We ran r2SCAN on In3PSb2 [P-3m1] (remark: doubtful: it includes the strain energy of another functional's geometry) and found that its ΔHf is 0.0 eV/atom.